Computed values

When the gas-phase dissociation C4H2 → CHCC + CH (parent molecule: butadiyne) is calculated with PBE0-D3(BJ)//ωB97X-D3(BJ) (remark: not checked against measurements), the bond dissociation energy (BDE) at 0 K is 8.85 eV.

We ran PBE0-D3(BJ)//ωB97X-D3(BJ) on the gas-phase dissociation SiCl(OMe)3 → SiCl(OMe)2 + OCH3 (remark: not checked against measurements) and found that its bond dissociation energy (BDE) at 0 K is 4.93 eV.

We ran B2GP-PLYP-D3(BJ)//ωB97X-D3(BJ) on the gas-phase dissociation MoF5(NHtBu) → MoF5 + NHtBu (remark: not checked against measurements) and found that its bond dissociation energy (BDE) at 0 K is 2.48 eV.

When bond scission in a free PH2(NCO) molecule to form PH2 and NCO is calculated with r²SCAN-D4//ωB97X-D3(BJ) (remark: not checked against measurements), the bond dissociation energy (BDE) at 0 K is 3.39 eV.

We ran CCSD(T)//ωB97X-D3(BJ) on the gas-phase dissociation CrO2Cl → CrO2 + Cl (remark: not checked against measurements; some of this molecule's thresholds have a large triples correction; spin-contaminated) and found that its bond dissociation energy (BDE) at 0 K is 3.69 eV.

We ran ωB97M-V//ωB97X-D3(BJ) on the reaction MoHCl3(g) → MoCl3(g) + H(g) (remark: not checked against measurements) and found that its bond dissociation energy (BDE) at 0 K is 2.36 eV.

We ran ωB97M-V//ωB97X-D3(BJ) on the splitting of MgBr(g) into atomic magnesium and atomic bromine (remark: not checked against measurements) and found that its bond dissociation energy (BDE) at 0 K is 2.39 eV.

We ran B2GP-PLYP-D3(BJ)//ωB97X-D3(BJ) on the gas-phase dissociation BMe → B + CH3 (remark: not checked against measurements) and found that its bond dissociation energy (BDE) at 0 K is 3.84 eV.

When the reaction HfH3Cl(g) → HfH3(g) + Cl(g) is calculated with ωB97M-V//ωB97X-D3(BJ) (remark: not checked against measurements), the bond dissociation energy (BDE) at 0 K is 5.62 eV.

We ran r²SCAN-D4//ωB97X-D3(BJ) on the gas-phase dissociation Cu(OH)(Me-amd) → Cu(OH) + Me-amd (Me-amd: N,N'-dimethylacetamidinato) (remark: not checked against measurements) and found that its bond dissociation energy (BDE) at 0 K is 2.96 eV.

When the gas-phase dissociation Ga(NEtMe)3 → Ga(NEtMe)2 + NEtMe is calculated with PBE0-D3(BJ)//ωB97X-D3(BJ) (remark: not checked against measurements), the bond dissociation energy (BDE) at 0 K is 2.97 eV.

When the gas-phase dissociation GaHMe → GaH + CH3 is calculated with ωB97M-V//ωB97X-D3(BJ) (remark: not checked against measurements), the bond dissociation energy (BDE) at 0 K is 1.43 eV.

When the gas-phase dissociation RuF2(NH2) → RuF2 + NH2 is calculated with CCSD(T)//ωB97X-D3(BJ) (remark: not checked against measurements; a ground state's spin is unsure), the bond dissociation energy (BDE) at 0 K is 2.06 eV.

When the gas-phase dissociation Mo(NtBu)Cl → MoCl + NtBu is calculated with ωB97M-V//ωB97X-D3(BJ) (remark: not checked against measurements), the bond dissociation energy (BDE) at 0 K is 4.49 eV.

When the gas-phase dissociation Cu(acac)(NH3) → Cu(acac) + NH3 (acac: acetylacetonato) is calculated with B2GP-PLYP-D3(BJ)//ωB97X-D3(BJ) (remark: not checked against measurements), the bond dissociation energy (BDE) at 0 K is 1.23 eV.

We ran ωB97M-V//ωB97X-D3(BJ) on bond scission in a free Ir(CO)(PF3) molecule to form Ir(PF3) and CO (remark: not checked against measurements) and found that its bond dissociation energy (BDE) at 0 K is 1.91 eV.